At the PBEsol level, Ni3AuO [Pm-3m] shows a lowest optical phonon at the zone centre (negative if imaginary) of 125.7 cm⁻¹.

According to LDA, SrPtF6 [Fm-3m] (biaxial ε∥ = +4.5%, (001) plane) has an energy relative to the unstrained cell of 35.52 meV/atom and a mean in-plane stress, positive in tension of 5.563 GPa.

At the SOGGA level, MoCo2 [I41/amd] (at the lattice parameters of TaCo2) shows a net magnetic moment of 0.24 μB/atom.

According to PBEsol, Mg10N4SeS3 [P1] has a bulk modulus of 86 GPa.